Calculations on a neutral Te-site vacancy (V_Te) (6-fold site) in Ba3Ge2Te6 [I4/mmm] (33-atom cell, from the pure elements) with MACE-MPA-0 (machine-learned potential) yield an E_form of 0.38 eV.
Calculations on ZrRu17 [C2/m] (close pair) with TM (remark: doubtful: it includes the strain energy of another functional's geometry) yield an E_int of the pair (< 0 for attraction) of 0.219 eV.
With r2SCAN, we obtain for a neutral Se-on-Te antisite (Se_Te) (site 2 of 3) in Fe2Te3Se [Pm] (24-atom cell, from the pure elements) an E_form of -0.29 eV.
With r²SCAN+SOC, we obtain for V2Ir3Al [P4/mmm] an average DOS within approximately ±0.4 eV of the Fermi level of 0.751 states/eV per atom.